Computed values

At the r2SCAN level, K3Na2Sr3Nb4Mo4O24 [P4/mmm] shows a density of 5.19 g/cm³, an energy above competing phases of 29 meV/atom, a cohesive energy of 5.81 eV/atom and a states at Fermi level of 0.18 per eV per atom. When Cu2Te (hexagonal, P6/mmm) is measured, the density is 7.27 g/cm³. When Cu2Te (phase not stated) is measured, the cohesive energy is 3.18 eV per atom (heats of formation). According to r2SCAN+rVV10, Cu2Te [R-3m] has a density of 7.15 g/cm³, a cohesive energy of 3.50 eV/atom and a states at Fermi level of 0.317 per eV per atom. At the r2SCAN level, CaCuN [P42/mmc] shows a density of 4.31 g/cm³, an energy above competing phases of -62 meV/atom and a cohesive energy of 4.25 eV/atom. At the r2SCAN+rVV10 level, Bi<sub>2</sub>InTe<sub>3</sub> [P-3m1] shows a density of 7.19 g/cm³, an energy above competing phases of 4 meV/atom, a cohesive energy of 2.84 eV/atom and a states at Fermi level of 0.01 per eV per atom. According to r2SCAN+rVV10, InHfPSe6 [P21/m] has a density of 5.49 g/cm³, an energy above competing phases of 43 meV/atom and a cohesive energy of 3.95 eV/atom. At the r2SCAN level, CaNi<sub>3</sub>Se<sub>4</sub> [P2/m] shows a density of 5.94 g/cm³, an energy above competing phases of 49 meV/atom and a cohesive energy of 4.06 eV/atom. At the r2SCAN+rVV10 level, Cu<sub>2</sub>Se<sub>5</sub>Ta<sub>2</sub> [P2] shows a density of 7.63 g/cm³, an energy above competing phases of 64 meV/atom, a cohesive energy of 4.93 eV/atom and a states at Fermi level of 0.26 per eV per atom. At the r2SCAN level, CrNdO<sub>6</sub>RuSr [P2<sub>1</sub>] shows a density of 6.77 g/cm³. At the r2SCAN+U level, Cu<sub>4</sub>O<sub>4</sub>V [Cmcm] shows a density of 5.83 g/cm³ and an energy above competing phases of 54 meV/atom. According to r2SCAN, Ti4Nb2Mn6In [R-3m] has a density of 6.65 g/cm³, a cohesive energy of 4.17 eV/atom and a states at Fermi level of 0.814 per eV per atom. According to r2SCAN+rVV10, F<sub>6</sub>OSiTi [P2<sub>1</sub>/c] has a density of 2.99 g/cm³, an energy above competing phases of 15 meV/atom and a cohesive energy of 5.47 eV/atom. At the r2SCAN level, Ba<sub>2</sub>O<sub>3</sub> [P6<sub>3</sub>/mmc] shows a density of 5.37 g/cm³, an energy above competing phases of 192 meV/atom and a cohesive energy of 4.68 eV/atom. At the r2SCAN+rVV10 level, As<sub>5</sub>Rh<sub>3</sub>W [P2<sub>1</sub>/m] shows a density of 9.40 g/cm³, an energy above competing phases of 113 meV/atom, a cohesive energy of 4.97 eV/atom and a states at Fermi level of 0.35 per eV per atom. According to r2SCAN, Co<sub>3</sub>In [P6<sub>3</sub>/mmc] has a density of 8.77 g/cm³, an energy above competing phases of 202 meV/atom, a cohesive energy of 3.95 eV/atom and a states at Fermi level of 0.49 per eV per atom. At the r2SCAN+rVV10 level, GeHgSb<sub>2</sub> [Cmmm] shows a density of 6.52 g/cm³, an energy above competing phases of 192 meV/atom, a cohesive energy of 2.41 eV/atom and a states at Fermi level of 0.15 per eV per atom. According to r2SCAN, O<sub>5</sub>Sr<sub>4</sub>Zn [P2<sub>1</sub>] has a density of 5.07 g/cm³, an energy above competing phases of 30 meV/atom and a cohesive energy of 4.97 eV/atom. At the r2SCAN+U level, Fe3MoO6 [P-1] shows a density of 5.60 g/cm³ and an energy above competing phases of 27 meV/atom. According to r2SCAN+rVV10, CoGaS<sub>5</sub>Ta [P2<sub>1</sub>/m] has a density of 5.13 g/cm³, an energy above competing phases of 35 meV/atom, a cohesive energy of 4.82 eV/atom and a states at Fermi level of 0.09 per eV per atom. According to r2SCAN, Au<sub>5</sub>Ru<sub>3</sub> [P-3m1] has a density of 16.67 g/cm³, an energy above competing phases of 49 meV/atom, a cohesive energy of 4.45 eV/atom and a states at Fermi level of 0.47 per eV per atom. According to r2SCAN+rVV10, Ba<sub>3</sub>SSi [Cmcm] has a density of 4.15 g/cm³, a cohesive energy of 4.06 eV/atom and a states at Fermi level of 0.07 per eV per atom. At the r2SCAN+rVV10 level, AgZnBSe3 [Cc] shows a density of 5.76 g/cm³, an energy above competing phases of 56 meV/atom and a cohesive energy of 3.54 eV/atom. Measurements on NbS3 (distorted ZrSe3 type, P-1) find a density of 4.143 g/cm³. At the r2SCAN+rVV10 level, niobium trisulfide [P2<sub>1</sub>/m] shows a density of 4.21 g/cm³, an energy above competing phases of 53 meV/atom, a cohesive energy of 4.92 eV/atom and a states at Fermi level of 0.33 per eV per atom. At the r2SCAN+rVV10 level, Ag<sub>2</sub>Se<sub>5</sub>Ta<sub>2</sub> [P2<sub>1</sub>/m] shows a density of 8.33 g/cm³, an energy above competing phases of 76 meV/atom, a cohesive energy of 4.65 eV/atom and a states at Fermi level of 0.23 per eV per atom. At the r2SCAN level, N<sub>3</sub>Zn<sub>5</sub> [P-3m1] shows a density of 5.82 g/cm³ and an energy above competing phases of 22 meV/atom.